DFT results

Formula  Space group  Case  Theory  Conduction band minimum below the vacuum level [eV]
NaSnF2Br  #11  (0 1 0) face, 6.1 Å thick layer  HSE12s  1.61
MgHg2SeTe2  #8  (0 1 0) face, 6.8 Å thick layer  HSE06  3.77
Cu2SnCl6  #146  2D form, 1-layer  r²SCAN+D3(BJ)  4.95
Ra2PdO3  #71  (0 0 1) face, 13.5 Å thick layer  r²SCAN+D3(BJ)-ATM  1.80
RbSrCl3  #62  (0 0 1) face, 15.2 Å thick layer  LDA  2.49
YSc2N3  #11  (1 0 0) face, 5.6 Å thick layer  LDA  3.16
Tl2HgBr4  C2/m  (001) surface, 14.8 Å film  r2SCAN  3.55
In3Al2P4Sb  #160  (11-20) face, 6.2 Å thick layer  HSE06  4.57